First-principles data

LAK with a full core hole on r2SCAN geometries gives an O atom (neighbours Ga at 1.82 Å (which has 4 O), Ga at 1.91 Å (5 O), Ga at 1.93 Å (5 O); 2.64 Å from the defect) at an O vacancy (charge +2; the missing O was bonded to 3 Ga; nearest metals Ga at 2.6 Å, Ga at 2.8 Å, Ga at 2.8 Å, Ga at 3.0 Å and Ga at 3.2 Å) in Ga2O3 with an amorphous structure (remark: such values missed their lab check; a learned potential made the glass) an O K-edge absorption onset shift relative to the same atom without the defect of -0.39 eV and an O K-edge XANES centroid shift (same atom, with defect minus without) of -0.35 eV.
r2SCAN+rVV10 predicts that the etch step (*N)2(*NH)Si(NH2) + HCl(g) → (*N)2(*NH)SiCl + NH3(g) (HCl replacing NH2) on β-Si3N4(0001) with 6.0 × 10^14 cm⁻² NH2 and 6.0 × 10^14 cm⁻² NH (1.50 nm² slab cell) (remark: the saddle covers only a later part of the step) has a Bader atomic charge of the reacting silicon atom in the transition-state structure of 3.09 e, a Bader atomic charge of the reacting nitrogen atom in the transition-state structure of -1.09 e, a Bader atomic charge of the reacting chlorine atom in the transition-state structure of -0.78 e and a Bader atomic charge of the reacting hydrogen atom in the transition-state structure of 0.36 e.
PBEsol (partly with r2SCAN force constants) + T-matrix and Boltzmann transport predicts that the point defect In(Al) in zinc blende aluminum arsenide (space group F-43m, no. 216) (N_defect = 1E+20 cm-3, zero defect charge) (remark: the same calculation in r2SCAN missed its lab check) has a mode-averaged phonon-defect scattering rate at ν = 0.5 THz of 0.032 ns⁻¹, a mode-averaged phonon-defect scattering rate at ν = 1 THz of 0.98 ns⁻¹, a mode-averaged phonon-defect scattering rate at ν = 1.5 THz of 26 ns⁻¹, a mode-averaged phonon-defect scattering rate at ν = 2 THz of 110 ns⁻¹, a mode-averaged phonon-defect scattering rate at ν = 3 THz of 35 ns⁻¹ and a mode-averaged phonon-defect scattering rate at ν = 4 THz of 32 ns⁻¹.
r2SCAN+rVV10 predicts that an anatase TiO2 supercell of 8 formula units with 1 B and 1 Ta substituting for Ti (most stable configuration found, fully relaxed cell, P1 symmetry) (remark: not checked against measurements) has an average Ti–ligand bond length of 1.940 Å, a shortest Ti–ligand distance of 1.804 Å, an ECoN(Ti) of 5.7, a Δr_max(Ti) from the ideal site of 0.15 Å, an average B–ligand bond length of 1.380 Å and a shortest B–ligand distance of 1.362 Å.